First-principles data

We ran mBEEF on RbZn₄P₃ (R3̄m, #166) and found that its calculated smallest valence-to-conduction band gap at the same k-point is 1.048 eV.

When Zr4NbN4 (I4/m) is calculated with DFT-LDA, the D(E) averaged from about 0.2 eV below to about 0.2 eV above EF is 0.357 states/eV per atom.

When CuSnZn₂O₄ (P2/m, #10) is calculated with GGA-PBEsol, the D(E) averaged from about 0.2 eV below to about 0.2 eV above EF is 0.170 states/eV per atom.

We ran optB86b-vdW on Pb₂NiO₃F (P4/nmm, #129) (remark: doubtful: the cells may be in different spin or electronic states, so their differences needn't come from the stated change) and found that its D(E) averaged from about 0.4 eV below to about 0.4 eV above EF is 0.317 states/eV per atom and its electron spin polarization in an energy window around EF is 5.54 %.

We ran r²SCAN+rVV10 on SiSbTe₃ (Cm, #8) (Cm ordering, 63% unlike pairs) and found that its D_calc is 5.979 g/cm³, its average nearest-neighbor distance is 2.811 angstrom, its lattice constant a is 7.110 angstrom, its b is 12.22 angstrom, its cell length c is 10.50 angstrom and its angle β between the conventional lattice vectors a and c is 103.3 deg.

When Fe₂PdNi₆ (C2/m, #12) is calculated with HISS, the net spin moment is 1.30 μB per atom.

We ran BEEF-vdW on C₁₃H₁₇Br₂N₅O₂Pt (P1̄, #2) (at the lattice parameters of C₁₃H₁₇Cl₂N₅O₂Pt) and found that its calculated E_gap is 1.51 eV.

When BaMnAs2 (I4/mmm) (at 1.5 GPa) is calculated with GAM, the maximum site-projected spin moment is 3.638 Bohr magnetons.

We ran HSE on K₂Ag₂TiS₄ (P2, #3) (C222 ordering, 50% unlike pairs) (remark: doubtful: it includes the strain energy of another functional's geometry) and found that its energy per atom referenced to the C222-ordered phase with 100% unlike pairs is 47.29 meV/atom.

We ran r²SCAN+D3(BJ)-ATM on Ag₂IrCl₆ (R3̄, #148) and found that its D(E) averaged from about 0.2 eV below to about 0.2 eV above EF is 0.989 states/eV per atom.

When ordered Cs₂Rb₂Zn₀.₅Hg₀.₅Bi₂ (C2/m, #12) (at 0.5 gigapascals) is calculated with r²SCAN, the calculated E_gap is 0.77 eV.

When ordered LaBi₂O₄Br₀.₅Cl₀.₅ (I4/mmm, #139) is calculated with GGA-PBEsol, the mh* (harmonic average over directions) is 0.928 m0.

When GaBP2 (P3m1) (+1.6% biaxial strain in the (11-20) plane) is calculated with evGW0@r²SCAN, the calculated E_gap is 0.95 eV.

We ran PET-MAD-S 1.6+D3(BJ) (machine-learned potential) on BClBrI (P2₁/m, #11) (ε_biax = -0.5% in the (010) plane) and found that its cell volume per atom is 31.5 Å3/atom.

We ran HSE06+D3 on C₃₀H₁₂O₄ (P1̄, #2) (at 6 gigapascals) and found that its maximum first-shell bond length around hydrogen is 1.080 angstrom and its relative volume variation is -19.10 %.

We ran r²SCAN on BaAlBr6 (Fm-3m) and found that its E_form is -1.47 eV per atom.

We ran PET-OMat-S (machine-learned potential) on Ti₂PdSb₃ (P4̄m2, #115) and found that its bulk modulus B0 is 96 GPa.

When SrCu₂GeSb₂ (P3̄m1, #164) (ε_biax = +1% in the (0001) plane) is calculated with r²SCAN, the cell volume per atom is 22.9 Å3/atom.

We ran PBEsol+SOC on Mo3Se4 (R-3m) (remark: not the ground state; doubtful: a missing or small moment may come from starting with too little spin, or none) and found that its D(E) averaged from about 0.2 eV below to about 0.2 eV above EF is 1.415 states/eV per atom, its maximum site-projected spin moment is 0.768 Bohr magnetons and its max. abs. orbital moment on a single atom is 0.058 Bohr magnetons.

When Hf4Pd3Au (Pm) is calculated with HSE, the calculated E_gap is 0.00 eV.

When Mg₂Zn₄SSe₅ (Cm, #8) is calculated with PET-MAD-S 1.6 (machine-learned potential), the cell volume per atom is 23.3 Å3/atom.

We ran r²SCAN+rVV10 on YInPt2O7 (Imma) and found that its electron effective mass m* is 1.80 m0.

We ran HSE on SrBi₂TiO₆ (R3, #146) (at 12 gigapascals) and found that its electron effective mass m* is 0.79 m0.

When HgSnN₂ (I4̄2d, #122) is calculated with optB88-vdW, the cell volume per atom is 16.7 Å3/atom.

We ran rVV10 on C₁₀H₄As₂S₂ (P2₁/c, #14) and found that its cell volume per atom is 12.6 Å3/atom.

We ran vdW-DF2 on TiMo₃S₆Te₂ (P3m1, #156) (ε_biax = +0.8% in the (0001) plane) and found that its calculated E_gap is 0.00 eV.

We ran HSE on ordered Mg₀.₃₇₅Hg₀.₁₂₅Zn₀.₅S (P3m1, #156) and found that its electron effective mass m* is 0.25 m0.

We ran GGA-PBEsol on MgZn6Se5Te2 (R3m) and found that its cell volume per atom is 24.5 Å3/atom.

We ran vdW-DF2 on MnCu₄Hg₅ (P4/mmm, #123) and found that its net spin moment is 0.38 μB per atom.

When TiCo (Pm-3m) (+2% biaxial strain in the (110) plane, other dimensions held) is calculated with MEAM (force field), the energy relative to the unstrained structure is 12.64 meV/atom and the mean in-plane stress σ∥ (positive = tensile) is 7.734 GPa.

When CaNiF6 (R-3) is calculated with r²SCAN, the calculated E_gap is 2.22 eV.

When ZrRu7 (Fm-3m) is calculated with OFR2, the cell volume per atom is 14.2 Å3/atom.